Simulation summary

At the r2SCAN level, As3 Mg5 N2 Sr2 (I4/mmm) shows an ε′(633 nm) of 5.1 and an imaginary part of the dielectric function at 633 nm of 1.1. At the r2SCAN level, Mg3ZrPd12 (P4/mmm) shows an ε′(633 nm) of 2.1 and an imaginary part of the dielectric function at 633 nm of 26. At the r2SCAN level, Mn1 W5 (Cmmm) shows an ε′(633 nm) of -4.2 and an imaginary part of the dielectric function at 633 nm of 27. At the r2SCAN level, CaY3S4 (Pmmm) shows an ε′(633 nm) of -5.5 and an imaginary part of the dielectric function at 633 nm of 2.3.